{"compound": "(1 0 0)-oriented HfPt8 surface", "space_group": "I4/mmm", "system": "t_film = 4.2 Å", "method": "DFT-r2SCAN", "specific surface energy [J/m2]": 2.33}
{"compound": "(1 0 0)-oriented ordered Mg0.5Zn0.5O surface", "space_group": "Pmma", "system": "t_film = 19.1 Å", "method": "DFT (LDA)", "remark": "doubtful: it includes the strain energy of another functional's geometry", "specific surface energy [J/m2]": 1.08}
{"compound": "(0 0 1)-oriented InGaTe3 surface", "space_group": "P21/c", "system": "t_film = 5.5 Å", "method": "DFT-HSE06", "specific surface energy [J/m2]": 0.13}
{"compound": "(11-20)-oriented NiAuIn2 surface", "space_group": "P-3m1", "system": "t_film = 8.3 Å", "method": "AM05", "remark": "doubtful: it includes the strain energy of another functional's geometry", "specific surface energy [J/m2]": 1.05}
{"compound": "tin dioxide (SnO2)", "space_group": "Fd-3m", "system": "(0 0 1) facet, t_film = 11.2 Å", "method": "DFT (LDA)", "specific surface energy [J/m2]": 1.09}
{"compound": "Ti5CrRh4", "space_group": "P4/mmm", "system": "(110) surface, 8.4 Å film", "method": "PET-OMat-S (machine-learned potential)", "specific surface energy [J/m2]": 1.86}
{"compound": "(1 1 0)-oriented TiCrMnAl surface", "space_group": "F-43m", "system": "t_film = 8.4 Å", "method": "MACE-MPA-0 (machine-learned potential)", "specific surface energy [J/m2]": 1.93}
{"compound": "(0001)-oriented CaAu3Zn3 surface", "space_group": "P63/m", "system": "t_film = 10.5 Å", "method": "DFT-PBEsol", "specific surface energy [J/m2]": 0.95}
{"compound": "(1 0 0)-oriented Co3Si surface", "space_group": "Pmmn", "system": "t_film = 5.9 Å", "method": "HSEsol", "remark": "doubtful: it includes the strain energy of another functional's geometry", "specific surface energy [J/m2]": 1.57}
{"compound": "(1 1 0)-oriented ordered Mg0.8Zn0.2Cu surface", "space_group": "P4/mmm", "system": "t_film = 4.4 Å", "method": "vdW-DF2", "remark": "doubtful: it includes the strain energy of another functional's geometry", "specific surface energy [J/m2]": 0.87}
{"compound": "(0 1 0)-oriented W4Mo2C3 surface", "space_group": "Cm", "system": "t_film = 13.5 Å", "method": "DFT-HSE06", "remark": "doubtful: it includes the strain energy of another functional's geometry", "specific surface energy [J/m2]": 3.39}
{"compound": "In5Al", "space_group": "Cmmm", "system": "(010) surface, 13.2 Å film", "method": "HSEsol", "remark": "doubtful: it includes the strain energy of another functional's geometry", "specific surface energy [J/m2]": 0.53}
{"compound": "(1 1 0)-oriented Zr2Al3 surface", "space_group": "P4/m", "system": "t_film = 4.7 Å", "method": "DFT-PBEsol", "specific surface energy [J/m2]": 2.16}
{"compound": "ZrMnGe", "space_group": "I4/mmm", "system": "(001) surface, 13.5 Å film", "method": "DFT-r2SCAN", "specific surface energy [J/m2]": 1.63}
{"compound": "(1 0 0)-oriented La2PdO2 surface", "space_group": "I4/mmm", "system": "t_film = 7.9 Å", "method": "DFT (LDA)", "remark": "doubtful: it includes the strain energy of another functional's geometry", "specific surface energy [J/m2]": 0.79}
{"compound": "(1 1 0)-oriented B19 WIr surface", "system": "t_film = 10.5 Å", "method": "PET-MAD-S 1.6 (machine-learned potential)", "specific surface energy [J/m2]": 3.43}